A surface Ni atom (bonded to 6 Al and 3 Ni, and to C of the adsorbate; level with the adsorbate-free surface's top heavy atom; one of 2 alike) beside reacted CF2 (split into CF (on Al and Ni) and F (on Al)) on clean (110) surface of NiAl (adsorption density 1.08 nm⁻²) was studied in r²SCAN+rVV10 (remark: other products may be lower), where its shortest Ni–Al bond equals 2.41 Å, its longest Ni–Al bond length equals 2.62 Å, its shortest Ni–Ni bond equals 2.69 Å, its maximum bond distance r_max(Ni–Ni) equals 2.90 Å and its surface–adsorbate Ni–C bond length equals 1.90 Å.